Calculated properties

- C2 adsorbed on Si-terminated C49-TiSi2(021) (axes a < c < b): RPBE//rev-vdW-DF2 (remark: the same calculation in rev-vdW-DF2 missed its lab check) E$_f$ (vs. CH$_4$(g), H$_2$(g)) 3.94 eV
- Mo(PF)F/Mo(110): optB88-vdW//rev-vdW-DF2 (remark: the same calculation in rev-vdW-DF2 missed its lab check) formation energy relative to Mo(s), HF(g), PH$_3$(g) and H$_2$(g) -3.28 eV
- O-site vacancy in a low-density amorphous InGaZnO$_4$ model (5.24 g/cm³), mean over 7 sites with 1 In + 1 Ga + 1 Zn around the O site, Fermi level at the conduction band minimum, against ½O2: DFT-HSE06 (remark: a learned potential made the glass; not checked against measurements) defect formation energy, q = +2 4.05 eV
- O at an interstitial site in amorphous In-Zn oxide (In:Zn = 1:2 at. ratio), at a site where it rests at charge 0 as a peroxide ion, with O bonded to In at 2.18 Å, In at 2.23 Å, In at 2.32 Å, and O bonded to Zn at 2.02 Å, Zn at 2.05 Å, Zn at 2.27 Å, Fermi level at the conduction band minimum, against ½O2: HISS (remark: a learned potential made the glass; not checked against measurements, and a related check on crystals missed; one site in one model) defect formation energy, q = -2 -1.34 eV